[SOGGA] Ca4 Cu2 O1 S5 [C2/m]: near-Fermi-level density of states (DOS, window half-width ≈ 0.4 eV) = 0.111 states/eV per atom
[DFT (PBEsol)] CuGa3 [P42/mnm]: near-Fermi-level density of states (DOS, window half-width ≈ 0.4 eV) = 0.401 states/eV per atom
[DFT-LDA] Hf10 Pd1 Pt1 [C2/m]: near-Fermi-level density of states (DOS, window half-width ≈ 0.4 eV) = 1.171 states/eV per atom
[hybrid DFT (HSE06)] Al7 Co1 Cu6 [P2/m], (001) in-plane biaxial strain of +1.5%, no out-of-plane cell relaxation (remark: doubtful: the k-mesh, or the interpolation on it, may be too coarse): near-Fermi-level density of states (DOS, window half-width ≈ 0.4 eV) = 0.193 states/eV per atom
[hybrid DFT (HSE06)] O9 Sr3 Ta2 Ti1 [P-3m1]: near-Fermi-level density of states (DOS, window half-width ≈ 0.4 eV) = 0.194 states/eV per atom, Voigt–Reuss–Hill shear modulus = 97.81 GPa, VRH-averaged elastic modulus E = 250.6 GPa, elastic stiffness c11 = 313.7 GPa, elastic stiffness c12 = 119.5 GPa, elastic stiffness c13 = 138.7 GPa
[DFT (PBEsol)] Al1 Ir4 Pt8 Ta1 Ti2 [Fmm2]: near-Fermi-level density of states (DOS, window half-width ≈ 0.4 eV) = 0.474 states/eV per atom
[DFT (PBEsol)] Mg2VPN4 [Fmm2]: near-Fermi-level density of states (DOS, window half-width ≈ 0.4 eV) = 0.350 states/eV per atom, maximum spin magnetic moment on a single atom = 1.044 Bohr magnetons
[r2SCAN-L] Ag4 Ta1 [C2/m]: near-Fermi-level density of states (DOS, window half-width ≈ 0.4 eV) = 0.679 states/eV per atom
[DFT-LDA] C14H8CuP6O2 [P-1], pressurized to 3 GPa: near-Fermi-level density of states (DOS, window half-width ≈ 0.4 eV) = 0.106 states/eV per atom
[OFR2] Pd5Sn [Pmmn]: near-Fermi-level density of states (DOS, window half-width ≈ 0.4 eV) = 0.747 states/eV per atom
[SG4] CoCu4Sn7 [Cmm2]: near-Fermi-level density of states (DOS, window half-width ≈ 0.4 eV) = 0.510 states/eV per atom
[DFT (r2SCAN)] α-NaHg, pressurized to 1 GPa: near-Fermi-level density of states (DOS, window half-width ≈ 0.4 eV) = 0.361 states/eV per atom
[DFT (r2SCAN)] PdNi7Ge4 [P-3m1]: near-Fermi-level density of states (DOS, window half-width ≈ 0.4 eV) = 0.517 states/eV per atom
[DFT (PBEsol)] Ag1 Cu1 O4 Pd1 [Imma], (001) in-plane biaxial strain of -1%: near-Fermi-level density of states (DOS, window half-width ≈ 0.4 eV) = 0.461 states/eV per atom, ΔE vs. the undeformed cell = 1.070 meV per atom, direction-averaged in-plane stress σip (positive for tension) = -1.329 GPa
[DFT-LDA] Au1 Cu2 Pd6 Sn3 [Pmmm], (010) in-plane biaxial strain of -2.25%: near-Fermi-level density of states (DOS, window half-width ≈ 0.4 eV) = 0.456 states/eV per atom
[r2SCAN-L] Fe1 Ga1 Mn1 W1 [P4_222], pressurized to 15 GPa: near-Fermi-level density of states (DOS, window half-width ≈ 0.4 eV) = 0.466 states/eV per atom
[HSE03] Ge1 Ru3 Si2 Zr3 [P-6]: near-Fermi-level density of states (DOS, window half-width ≈ 0.4 eV) = 0.380 states/eV per atom
[r2SCAN+rVV10] Cu1 In2 S4 [P6_3mc]: near-Fermi-level density of states (DOS, window half-width ≈ 0.4 eV) = 0.406 states/eV per atom, spin polarization near the Fermi level = -24.55 %, maximum spin magnetic moment on a single atom = 0.135 Bohr magnetons
[hybrid DFT (HSE06)] C4 Si1 Ta2 Ti1 [P3m1], P3m1 ordered phase, 30% dissimilar pairs: near-Fermi-level density of states (DOS, window half-width ≈ 0.4 eV) = 0.272 states/eV per atom
[BEEF-vdW] Co6 Fe1 Mn1 [I4/mmm]: near-Fermi-level density of states (DOS, window half-width ≈ 0.4 eV) = 1.407 states/eV per atom, spin polarization near the Fermi level = -18.75 %, maximum spin magnetic moment on a single atom = 2.043 Bohr magnetons
[rev-vdW-DF2] YNi4Si6 [I-42m], on the lattice of YRu4Si6: near-Fermi-level density of states (DOS, window half-width ≈ 0.4 eV) = 0.476 states/eV per atom
[DFT (r2SCAN)] Cu2 Fe1 Ni9 [P4/mmm], -1.2% uniaxial strain parallel to [001]: near-Fermi-level density of states (DOS, window half-width ≈ 0.4 eV) = 0.889 states/eV per atom, spin polarization near the Fermi level = -64.60 %, maximum spin magnetic moment on a single atom = 3.114 Bohr magnetons, ΔE vs. the undeformed cell = 0.613 meV per atom, uniaxial stress (+ tensile, − compressive) = -1.512 GPa
[DFT (PBEsol)] P1 S4 Sb3 Tl4 [Cm]: near-Fermi-level density of states (DOS, window half-width ≈ 0.4 eV) = 0.202 states/eV per atom
[HISS] Cr1 W1 Zr10 [P-1], (001) in-plane biaxial strain of +0.8%: near-Fermi-level density of states (DOS, window half-width ≈ 0.4 eV) = 0.919 states/eV per atom